## m-ZrO2, chlorine substituting for oxygen adjacent to lanthanum substituting for zirconium, in its lowest form at each charge
DD-r²SCAN results
remark: not checked against measurements
transition level above valence band (0/-1): 5.38 eV
pressure coefficient of the transition level's height above the valence band (0/-1): 23 meV/GPa
pressure coefficient of the transition level's depth below the conduction band (0/-1): -21 meV/GPa

## BN (F-43m), vanadium (V, which isn't a vacancy) on B's site
G0W0 from r²SCAN + r²SCAN relaxation energies results
remark: less sure for a partly filled d or f shell; the host's gap may be too narrow; not converged with the cell's size; not checked against measurements
transition level above valence band (+2/+1): 0.91 eV

## single Pd atom inserted into an amorphous SiN:H network with 20 at.% H, mean over cells' lowest sites
r2SCAN meta-GGA results
remark: not checked against measurements; the glass is a bond-switching model; the guest binds to a flaw of the glass in some cells
transition level above valence band (+2/+1): 0.69 eV
transition level above valence band (+1/0): 1.05 eV
transition level above valence band (0/-1): 2.95 eV

## tetragonal SrTiO3 (I4/mcm), Zn on Ti's site, net spin 1 μB at charge -1 and 0 μB at charge -2
HISS results
remark: one charge is never the lowest (negative U); depends on the cell's size; the host itself traps this carrier about as well; may include a distortion of the host itself; this method missed its lab check
transition level above valence band (-1/-2): 0.70 eV
transition level below conduction band (-1/-2): 3.35 eV

## GaN, boron substituting for gallium adjacent to calcium substituting for gallium, net spin 1 μB at charge 0 and 0 μB at charge -1
r2SCAN meta-GGA results
remark: this method missed its lab check
transition level above valence band (0/-1): 0.54 eV
transition level below conduction band (0/-1): 1.82 eV

## Ag on Mo's site in free-standing monolayer 2H-MoSe2
r²SCAN+rVV10 with spin–orbit coupling results
remark: such values missed their lab check
transition level above valence band (+1/0): 0.04 eV
transition level below conduction band (+1/0): 1.43 eV
transition level relative to the vacuum level (+1/0): -5.44 eV
transition level above valence band (0/-1): 1.01 eV
transition level below conduction band (0/-1): 0.45 eV
transition level relative to the vacuum level (0/-1): -4.47 eV

## additional cobalt atom in the amorphous Ge2As3Se5 matrix, mean over cells' lowest sites
r²SCAN+rVV10 on r²SCAN geometries results
remark: not checked against measurements; a learned potential made the glass; the guest binds to a flaw of the glass in some cells
transition level above valence band (+2/+1): 0.00 eV
transition level above valence band (+1/0): 0.66 eV
transition level above valence band (0/-1): 0.76 eV

## beta-Si3N4, oxygen substituting for nitrogen adjacent to interstitial oxygen, on the N site with 3 Si neighbours at a mean 1.74 Å, net spin 1 μB at charge -2 and 0 μB at charge -3
DD-r²SCAN results
remark: one charge is never the lowest (negative U)
transition level above valence band (-2/-3): 5.35 eV
transition level below conduction band (-2/-3): 1.60 eV

## zircon (ZrSiO4), rhenium substituting for silicon
r²SCAN with HSE06 band edges results
remark: spin-orbit coupling matters here, and is left out; less sure for a partly filled d or f shell; an unsure finite-size correction; the carriers may be the host's own; a charge may not be stable; the host's gap may be too narrow
transition level above valence band (-3/-5): 5.83 eV
transition level below conduction band (-3/-5): 0.62 eV

## GaAs, interstitial tungsten, net spin 3 μB at charge +3 and 2 μB at charge +2
HSE06 hybrid DFT results
transition level above valence band (+3/+2): 0.02 eV
transition level below conduction band (+3/+2): 1.33 eV

## extra titanium atom in fluorosilicate glass (SiOF) with F content of 7%, mean over cells' lowest sites
r²SCAN+rVV10 on r²SCAN geometries results
remark: not checked against measurements; the glass is a bond-switching model
transition level above valence band (+3/+2): 0.23 eV
transition level above valence band (+2/+1): 3.07 eV
transition level above valence band (+1/0): 4.15 eV

## 4H-SiC, aluminum substituting for silicon adjacent to magnesium substituting for silicon, in its lowest form at each charge
DD-r²SCAN results
remark: the spin is unsure; the pair may not be bound; its two charges lie on unlike sites or axes; not checked against measurements
transition level above valence band (-1/-2): 1.20 eV
pressure coefficient of the transition level's height above the valence band (-1/-2): 2 meV/GPa
pressure coefficient of the transition level's depth below the conduction band (-1/-2): 1 meV/GPa

## InAl3As4 (P-43m), Se on As's site, an ordered alloy
DD-RSH-CAM + a hydrogenic model with r²SCAN's band mass results
remark: this method missed its lab check
transition level above valence band (+1/0): 2.20 eV
transition level below conduction band (+1/0): 0.06 eV

## InP, palladium substituting for indium, net spin 3 μB at charge 0 and 2 μB at charge -1
DD-r²SCAN results
remark: the spin is unsure
transition level above valence band (0/-1): 0.74 eV
transition level below conduction band (0/-1): 0.74 eV

## Ga7AlAs8 (F-43m), Ni on Ga's site, an ordered alloy, on the 4a site with 4 As neighbours at a mean 2.46 Å
HSE06 hybrid DFT results
remark: spin-orbit coupling matters here, and is left out; less sure for a partly filled d or f shell; this method missed its lab check
transition level above valence band (0/-1): 0.27 eV
transition level below conduction band (0/-1): 1.21 eV

## AlN, hafnium substituting for aluminum adjacent to hafnium substituting for aluminum, in its lowest form at each charge
HSE06 hybrid DFT results
remark: the spin is unsure; not checked against measurements
transition level above valence band (+1/0): 4.39 eV
pressure coefficient of the transition level's height above the valence band (+1/0): 3 meV/GPa
pressure coefficient of the transition level's depth below the conduction band (+1/0): 41 meV/GPa

## ZnGaInO4 (P2/m, No. 10), tin substituting for gallium adjacent to a vacancy on the zinc sublattice, with its cations ordered, net spin 1 μB at charge +2 and 0 μB at charge +1
r2SCAN meta-GGA results
remark: one charge is never the lowest (negative U); this method missed its lab check
transition level above valence band (+2/+1): 0.07 eV
transition level below conduction band (+2/+1): 1.72 eV

## α-Al2O3 (R-3c), Ca on Al's site next to Hf on Al's site, in its lowest form at each charge
HSE06 hybrid DFT results
remark: not checked against measurements
transition level above valence band (0/-1): 7.16 eV
pressure coefficient of the transition level's height above the valence band (0/-1): 14 meV/GPa
pressure coefficient of the transition level's depth below the conduction band (0/-1): 38 meV/GPa

## ordered Mg0.25Zn0.75Se (P-43m, No. 215), tantalum substituting for zinc, an ordered alloy
DD-RSH-CAM results
remark: spin-orbit coupling matters here, and is left out; less sure for a partly filled d or f shell
transition level above valence band (+3/+2): 0.71 eV
transition level below conduction band (+3/+2): 2.66 eV
transition level above valence band (+2/+1): 1.31 eV
transition level below conduction band (+2/+1): 2.06 eV
transition level above valence band (+1/0): 2.98 eV
transition level below conduction band (+1/0): 0.39 eV

## diamond cubic Si (Fd-3m), As on Si's site next to interstitial Si, net spin 1 μB at charge +2 and 0 μB at charge +1, in a metastable form at charge +1
DD-r²SCAN results
remark: one charge is never the lowest (negative U); it has rearranged away from the named sites; the pair isn't bound at some charges
transition level above valence band (+2/+1): 0.35 eV
transition level below conduction band (+2/+1): 0.80 eV

## Nb on In's site in free-standing monolayer InSe
r²SCAN+rVV10 with spin–orbit coupling results
remark: such values missed their lab check
transition level above valence band (0/-1): 2.23 eV
transition level below conduction band (0/-1): -0.19 eV
transition level relative to the vacuum level (0/-1): -4.01 eV

## cubic Y2O3 (Ia-3, No. 206), hafnium substituting for yttrium adjacent to interstitial oxygen, in its lowest form at each charge
r2SCAN meta-GGA results
remark: one charge would lose its carrier to a band; not checked against measurements
transition level above valence band (-1/-2): 4.78 eV
pressure coefficient of the transition level's height above the valence band (-1/-2): 23 meV/GPa
pressure coefficient of the transition level's depth below the conduction band (-1/-2): 4 meV/GPa

## rhombohedral LaAlO3 (R-3c), Ca on La's site next to a vacancy of O, in its lowest form at each charge
HSE06 hybrid DFT results
remark: the pair may not be bound; its two charges lie on unlike sites or axes; not checked against measurements
transition level above valence band (0/-1): 4.13 eV

## Ge, aluminum at a substitutional site adjacent to nitrogen at a substitutional site, net spin 0 μB at charge 0 and 1 μB at charge -1
DD-r²SCAN results
remark: one charge is never the lowest (negative U)
transition level above valence band (0/-1): 0.45 eV
transition level below conduction band (0/-1): 0.25 eV